Calculated properties

Ru(0001) (clean), band of the symmetric Co-C stretch of CH bonded to two C and Co (one mode per cell) at the reacting site after the step CoCp(CO)2 → Co(C5H5)(CO)* + CO*, 1.0 nm² per periodic cell
functional: PBEsol
remark: not checked against measurements; the product may have lower forms
infrared intensity (per cell, field normal to the surface): 2.2 km/mol

unmodified copper (110), ordered monolayer of the thiol C6H6S (R-SH → RS* + ½ H2, R = phenyl)
functional: r2SCAN+rVV10 on rev-vdW-DF2 geometries
remark: not checked against measurements; without the metal adatoms that real thiolates bind; a thicker slab binds a little more weakly; a small difference, which magnifies errors
reaction energy per added molecule (on going from 3.72 to 4.46 per nm², negative if favourable): -0.8 eV

(Be, Hf)-codoped w-GaN with Be on 4.17% and Hf on 4.17% of cation sites, stress-free, Ga44Be2Hf2N48 SQS supercell, one configuration
functional: HSE06
remark: not checked against measurements
lattice constant a: 3.188 Å
lattice constant c: 5.166 Å

p(2×2)-O/Ir(111) (0.25 ML, fcc hollow), intact adsorbed GaCl3, 0.98 nm⁻² coverage
functional: r2SCAN on r2SCAN+rVV10 geometries
remark: at best metastable, as a reacted form is lower
work function with the adsorbate: 6.15 eV

gaseous H2CS, name: thioformaldehyde
functional: G0W0@ωB97X-D3(BJ)//ωB97X-D3(BJ)
remark: not checked against measurements
binding energy of occupied level 6 (counted from the highest, with levels of like energy grouped): 25.2 eV

amorphous InGaZnO_x (In/Ga/Zn molar ratio 1/2/1), Ga atom (neighbours O at 1.84, 1.85, 1.87 and 1.90 Å; nearest metal Ga at 2.80 Å; 1.93 Å from the defect) at an O vacancy (charge +2; the missing O was bonded to 2 Ga and 1 Zn; nearest metals Ga at 1.9 Å, Zn at 2.3 Å, Ga at 2.6 Å, Zn at 3.2 Å and Zn at 3.2 Å)
functional: LAK ΔSCF on r2SCAN geometries
remark: not checked against measurements; a learned potential made the glass; without the cell's charged background, about 0.2 eV higher per unit of positive charge
core-level Ga 2p binding-energy shift (relative to its element's mean in the defect-free film): 0.80 eV

bixbyite Y2O3, Al–Zr defect pair (Al_Y–Zr_Y), charge 0, spin 1/2, on the Y site with 6 O at a mean 2.28 Å and the Y site with 6 O at a mean 2.28 Å, about C1 symmetry, nucleus: Y with 6 O at 2.22 to 2.46 Å, 3.79 Å from the atom with the most spin
functional: r2SCAN on HSE06 geometries
remark: hardly checked against measurements for such a metal; the orbital term is left out, and may be large; the isotropic part lacks core polarization
isotropic ⁸⁹Y hyperfine coupling a: -43.1 MHz
axial ⁸⁹Y hyperfine coupling b (A∥ = a + 2b): -4.57 MHz

Fe-doped wurtzite GaN with Fe on 16.7% of cation sites, stress-free, Ga40Fe8N48 SQS supercell, one configuration
functional: r2SCAN+rVV10
remark: this method missed its lab check; an electronic state is unsure
optical permittivity perpendicular to c: 6.08
optical permittivity along c: 6.30